First-principles data

crystal; space group; system; theory; remark; oxygen-17 hyperfine interaction tensor eigenvalue closest to zero [MHz]; ¹⁷O HFC principal value Aii (second largest in magnitude) [MHz]; principal component of A(¹⁷O) with the largest absolute value [MHz]; core-polarization contribution to the ¹⁷O isotropic hyperfine coupling constant [MHz]
monoclinic ZrO2; P21/c; Si on Zr's site next to interstitial O, charge +1, spin 1/2, about C1 symmetry, nucleus: O with 4 Zr at 2.13 to 2.27 Å, 3.62 Å from the atom with the most spin; hybrid DFT (HSE06); -; -1.41; -1.46; -10.3; 2.29
m-HfO2; -; pair made of a Si substitutional on Hf and the Li interstitial (Si_{Hf}–Li_{i}), charge 0, spin 1/2, about C1 symmetry, nucleus: O with 1 Li at 1.90 Å and 3 Hf at 2.12 to 2.21 Å, 2.73 Å from the atom with the most spin; hybrid DFT (HSE06); this charge is never the stable one; -15.7; -15.8; -29.4; 3.19
HfSiO4; I41/amd; B on Si's site next to N on O's site, charge -1, spin 1/2, about Cs symmetry, nucleus: O with 1 B at 1.50 Å and 2 Hf at 2.10 to 2.18 Å, 2.56 Å from the atom with the most spin, mean of 2 alike; hybrid DFT (HSE06); -; -4.60; -4.72; -15.4; 2.59
anatase TiO2; -; vanadium substitutional on Ti, charge 0, spin 1/2, about Cs symmetry, nucleus: O with 2 Ti at 1.91 to 1.96 Å and 1 V at 2.00 Å, 2.0 Å from the atom with the most spin; hybrid DFT (HSE06); -; 1.29; 3.90; 5.00; -0.93
θ-Al2O3; -; pair made of a F substitutional on O and a vacant O site (F_{O}–Va_{O}), charge 0, spin 1/2, on the O site with 3 Al at a mean 1.83 Å and the O site with 3 Al at a mean 1.79 Å, about C1 symmetry, nucleus: O with 4 Al at 1.84 to 2.00 Å, 3.21 Å from the atom with the most spin; hybrid DFT (HSE06); -; -29.8; -30.0; -39.9; 1.92
B4 ZnO; -; pair made of a Li substitutional on Zn and a N substitutional on O (Li_{Zn}–N_{O}), charge -1, spin 1/2, about C3v symmetry, nucleus: O with 4 Zn at 1.96 to 2.02 Å, 3.07 Å from the atom with the most spin, mean of 3 alike; hybrid DFT (HSE06); -; -7.95; -8.05; -20.0; 3.05
BN; F-43m; C on B's site next to O on N's site, charge -1, spin 1/2, about Cs symmetry, nucleus: O with 3 B at 1.46 to 1.52 Å, part of the defect, 2.1 Å from the atom with the most spin; hybrid DFT (HSE06); -; -36.5; -36.6; -68.3; 7.64
monoclinic Ga2O3; -; pair made of a Li substitutional on Ga and the Li interstitial (Li_{Ga}–Li_{i}), charge 0, spin 1/2, on the Ga site with 4 O at a mean 1.84 Å, about C1 symmetry, nucleus: O with 3 Ga at 1.85 to 1.99 Å, 2.5 Å from the atom with the most spin; hybrid DFT (HSE06); a lower, rearranged state exists; -9.98; -10.1; -80.3; 19.8
cubic Y2O3; Ia-3; F on O's site next to N on O's site, charge -1, spin 1/2, about C1 symmetry, nucleus: O with 4 Y at 2.21 to 2.30 Å, 4.56 Å from the atom with the most spin; hybrid DFT (HSE06); this charge is never the stable one; -12.1; -12.4; -22.8; 2.22
rutile GeO2; -; pair made of an Al substitutional on Ge and an Al substitutional on Ge (Al_{Ge}–Al_{Ge}), charge -1, spin 1/2, about Cs symmetry, nucleus: O with 2 Ge at 1.85 to 1.87 Å and 1 Al at 1.91 Å, 2.67 Å from the atom with the most spin, mean of 2 alike; hybrid DFT (HSE06); -; -0.26; -0.34; -15.0; 3.85
ordered Hf0.5Zr0.5O2; Pc; pair made of a N substitutional on O and an Y substitutional on Hf (N_{O}–Y_{Hf}), polar orthorhombic phase, Hf and Zr in alternate (001) planes, charge +3, spin 1/2, on the O site with 2 Hf and 1 Zr at a mean 2.11 Å, about C1 symmetry, nucleus: O with 2 Zr at 2.13 to 2.25 Å and 2 Hf at 2.13 to 2.34 Å, 2.53 Å from the atom with the most spin; hybrid DFT (HSE06); -; -0.56; -0.64; -10.3; 2.29
hexagonal La2O3; P-3m1; Co substitutional on La (Co_{La}), charge +3, spin 5/2, about Cs symmetry, nucleus: O with 1 Co at 1.80 Å and 3 La at 2.59 to 2.75 Å, 1.8 Å from the atom with the most spin, mean of 2 alike; hybrid DFT (HSE06); a lower, rearranged state exists; -9.46; -15.4; -17.6; 12.5
quartz (SiO2); P3_221; pair made of a S substitutional on O and the Cu interstitial (S_{O}–Cu_{i}), charge 0, spin 1/2, about C1 symmetry, nucleus: O with 2 Si at 1.62 to 1.63 Å, 4.48 Å from the atom with the most spin; hybrid DFT (HSE06); this charge is never the stable one; -3.58; -3.68; -10.2; 1.59
zircon-type ZrSiO4; -; pair made of a N substitutional on O and a P substitutional on Si (N_{O}–P_{Si}), charge -1, spin 1/2, about C1 symmetry, nucleus: O with 1 Si at 1.61 Å and 2 Zr at 2.19 to 2.22 Å, 2.22 Å from the atom with the most spin; hybrid DFT (HSE06); this charge is never the stable one; 2.89; 7.79; 8.24; 0.52
rocksalt MgO; -; pair made of a B substitutional on Mg and the H interstitial (B_{Mg}–H_{i}), charge +1, spin 1/2, about Cs symmetry, nucleus: O with 1 B at 1.47 Å and 4 Mg at 2.12 to 2.24 Å, 1.47 Å from the atom with the most spin; hybrid DFT (HSE06); this charge is never the stable one; -12.8; -12.9; -28.7; 3.20